Simulation summary

With PBEsol, we obtain for Na3LiAl4O8 (C2) an average ε∞ of 2.659 and a n∞ (orientational average) of 1.631.
Calculations on the (112̄0) facet of TaSiC₂ (P6₃mc) (thickness t = 4.8 Å) with RPBE (remark: doubtful: it includes the strain energy of another functional's geometry) yield a surface energy γ of 1.7 J/m².
With PW91, we obtain for the (001) facet of SnSiO₄ (P4̄2₁m) (thickness t = 11.9 Å) an electron affinity (EA) of 5.2 eV.
With rSCAN, we obtain for AlCl₃ (C2/m) a direction-averaged hole mass mh (harmonic mean) of 1.514 m₀.
Calculations on an arsenic substitutional on silicon (As_Si) in Ru₂GeSi (P4/mmm) (25% As doping) with LAK yield a density of electronic states g(E) within roughly 0.4 eV on either side of the Fermi level of 0.223 states/eV per atom.
Calculations on the (010) facet of NbTaAsP (Imm2) (thickness t = 3.4 Å) with r2SCAN yield an average nearest-neighbor distance ⟨dNN⟩ of 2.442 angstrom, a film thickness (nucleus to nucleus) of 4.745 angstrom and a minimum distance between any two atoms of 2.402 angstrom.
With PBE+D3(BJ), we obtain for a sheet of Sb2Te3 (Pnma) (1 layer) an electron affinity (EA) of 4.0 eV.
Calculations on a neutral gallium self-interstitial (Gaᵢ) in Ga₂AsSb (P3m1) (simulation box of 36 atoms) with AM05 yield a density of electronic states g(E) within roughly 0.4 eV on either side of the Fermi level of 0.186 states/eV per atom.
With PBE0, we obtain for a selenium substitutional on chlorine (Se_Cl) in cubic antiperovskite Na₃OCl (1/8 substitution) a total spin magnetic moment of the cell of 1 Bohr magnetons and a largest on-site spin moment of 0.251 Bohr magnetons.
With PET-OMAD-S+D3(BJ) (machine-learned potential), we obtain for Br substituting for Se (site 4 of 4) in Sn3S2Se4 (P3m1) (1 in 16) a substitution energy E_sub of -0.9 eV.
Calculations on GaI3O9 (P63) with r2SCAN (remark: doubtful) yield a direction-averaged hole mass mh (harmonic mean) of 4.671 m₀.
Calculations on the (112̄0) facet of IrRu (R3̄m) (thickness t = 8.0 Å) with PBEsol (remark: doubtful) yield a density of electronic states g(E) within roughly 0.2 eV on either side of the Fermi level of 1.276 states/eV per atom.